{"formula": "Cs2La2SSe3", "sg": "P3m1", "xc": "r²SCAN", "lowest optical phonon at the zone centre (negative if imaginary) [cm⁻¹]": 31.49, "mean electronic relative permittivity": 4.705, "long-wavelength refractive index (mean over directions)": 2.169, "birefringence (extraordinary less ordinary index)": -0.182}
{"formula": "yttrium tantalate", "sg": "Cmc2₁, no. 36", "xc": "SevenNet-l3i5 (machine-learned potential)", "lowest optical phonon at the zone centre (negative if imaginary) [cm⁻¹]": 66.52}